otherwise H-terminated Si(110), band of the Si-H stretch of SiH bonded to Si (one mode per cell) at the reacting site after the step SiH2Cl* → SiH* + HCl(g) (at two bonded surface atoms (Si-SiH2Cl and Si-H)), 1.3 nm² cell | GGA-PBEsol (remark: the product may have lower forms) | band position (harmonic approximation): 1936 cm⁻¹